* Ca3Cd2O5 (C2/m): r2SCAN meta-GGA formation enthalpy -2.45 eV per atom
* Y3Rh2Ge7 (Cmmm): r2SCAN meta-GGA formation enthalpy -0.71 eV per atom
* ScHf3Pt12 (P4/mmm, no. 123): r2SCAN meta-GGA formation enthalpy -1.16 eV per atom
* Ag2Br6Cl (C2/c, no. 15): r²SCAN+rVV10 formation enthalpy -0.20 eV per atom
* Mg3Rh2Cu3 (Pmmm, no. 47): r2SCAN meta-GGA formation enthalpy -0.24 eV per atom
* CaPd2Bi (Fm-3m, no. 225): r2SCAN meta-GGA formation enthalpy -0.62 eV per atom
* C26H32N2 (P-1, no. 2): r²SCAN+rVV10 formation enthalpy -0.06 eV per atom
* NaTl2TiCl6 (P-1, no. 2): r²SCAN+U+rVV10 formation enthalpy -1.67 eV per atom
* Sc2Pd6Pt (Fmmm, no. 69): r2SCAN meta-GGA formation enthalpy -0.74 eV per atom
* CdB12H12 (Cc, no. 9): r²SCAN+rVV10 formation enthalpy -0.17 eV per atom
* ScPdAs (P2_1/m, no. 11): r2SCAN meta-GGA formation enthalpy -1.21 eV per atom
* Tl2SrUSe4 (P2/m): r²SCAN+rVV10 formation enthalpy -1.35 eV per atom